A film with its surfaces parallel to the (10-11) planes of Ti$_2$Ta (about 9 Å thick, with Zr for the outermost Ti) was studied in HSE06, where its theoretical E$_g$ equals 0.00 eV.

A neutral As-site vacancy (V$_{\mathrm{As}}$) (site 1 of 2) in In$_5$N$_2$PAs$_2$ (Cm) (30-atom cell, from the pure elements) was studied in PET-OMat-S (machine-learned potential), where its E$_{form}$ equals 0.63 eV.

Within HSE06, an Ir-on-Pb substitution (Ir$_{\mathrm{Pb}}$) in alpha-lead monoxide (1 in 16) (remark: doubtful: differences from other cells or methods may come from unequal k-meshes, smearings or other settings) is found to have a max. atomic spin moment m$_s$ of 0.661 μB.

Within HSE06, the (110) surface plane of Ti$_2$MoAu (P4/mmm) (11.3 Å film) is found to have a theoretical E$_g$ of 0.00 eV.

Within WC, a substitutional Fe impurity at the Mn site (FeMn) in F₇K₂Mn₂Rb (I4/mmm) (1 in 4) (remark: not the ground state) is found to have a total magnetic moment per cell of 19 μB and a max. atomic spin moment m$_s$ of 4.598 μB.

Within PBEsol, a neutral interstitial B atom (B$_{\mathrm{i}}$) in Ti$_{11}$Sb$_5$ (C2) (32-atom cell, Sb-rich) is found to have an E$_{form}$ of 1.38 eV.

Within r2SCAN, a Zr-on-Cu substitution (Zr$_{\mathrm{Cu}}$) in stannite-type Cu$_2$ZnSiTe$_4$ (1 in 10) (remark: doubtful) is found to have a total magnetic moment per cell of 0.250 μB and a max. atomic spin moment m$_s$ of 0.085 μB.

The (101) surface plane of Nb$_2$MoGa$_2$ (P4/mbm) (10.9 Å film) was studied in PBEsol, where its workfunction equals 4.08 eV.

Within r2SCAN, the (110) surface plane of Sc$_3$AuGa$_2$ (P4/mmm) (4.8 Å film) (remark: doubtful) is found to have a D(E) averaged from about 0.2 eV below to about 0.2 eV above E$_F$ of 1.048 states/eV per atom.

Within HSE06, the (001) surface plane of Sr$_2$SnS$_3$ (C2/c) (15.9 Å film) is found to have a CBM depth below vacuum of 1.31 eV.

The (11-20) surface plane of KGdS$_2$ (R-3m) (6.1 Å film) was studied in HISS, where its CBM depth below vacuum equals 2.14 eV.

Within MS-PBEl, a Hf-on-Ti substitution (Hf$_{\mathrm{Ti}}$) in TiIr$_2$In (I4/mmm) (20% Hf) is found to have a D(E) averaged from about 0.4 eV below to about 0.4 eV above E$_F$ of 0.281 states/eV per atom.

A neutral Cu interstitial in Sn2Ge3Te5 (Cm) (40-atom cell, from the pure elements) was studied in LAK (remark: doubtful: it includes the strain energy of another functional's geometry), where its E$_{form}$ equals 1.58 eV.

P substituting for S in Ca2BiS (R-3m) (1 in 7) was studied in r2SCAN, where its substitution energy E$_{sub}$ equals 1.51 eV.

Within r2SCAN, a Sr-on-La substitution (Sr$_{\mathrm{La}}$) in LaScB$_2$O$_6$ (R-3) (1 in 4) is found to have a total magnetic moment per cell of 0.996 μB and a max. atomic spin moment m$_s$ of 0.058 μB.

Measurements on GaS (P63/mmc) find an ionisation energy of 6.5 eV. Within MS1, a sheet of GaS (C2/m) (2 layers) is found to have an ionization energy of 5.96 eV.

Li substituting for Ag in Ag2CdSnS4 (Pmn21) (1 in 8) was studied in GW (G₀W₀@r²SCAN), where its theoretical maximum bandgap in the neighbourhood of the Fermi energy equals 1.221 eV and its theoretical gap between the highest occupied and lowest unoccupied levels equals 1.221 eV.

Within rVV10, a sheet of BeTlSbCl6 (P3) (1 layer) is found to have a harmonic mean of the directional hole effective masses of 2.375 m_0.

Within vdW-DF3-opt2, Pd$_5$Te (C2/m) is found to have a ΔH$_f$ of -0.16 eV per atom.

The (110) surface of CrIrAl2 (Fm-3m) (6.4 Å film) was studied in BEEF-vdW, where its total magnetic moment per atom equals 0.86 μ_B/atom.

Within r2SCAN, the (10-10) surface of Y2ZrIr3 (P63/mmc) (9.8 Å film) is found to have a D(E) averaged from about 0.2 eV below to about 0.2 eV above E$_F$ of 0.657 states/eV per atom.

RuIrCu (P4/nmm) was studied in r2SCAN, where its unit-cell parameter a equals 2.695 Å, its cell length c equals 10.87 Å, its volumetric mass density equals 15.01 g/cm^3, its mean nearest-neighbor separation equals 2.580 Å and its shortest interatomic distance equals 2.491 Å.

Within HSE06, a neutral In-site vacancy (V$_{\mathrm{In}}$) in La$_6$In$_2$O (Fm-3m) (36-atom cell) is found to have a D(E) averaged from about 0.4 eV below to about 0.4 eV above E$_F$ of 0.785 states/eV per atom.

Within SevenNet-l3i5 (machine-learned potential), monoclinic Ge₄SSe₆Sn₄Te (Pm, #6) is found to have a ΔH$_f$ of -0.30 eV per atom.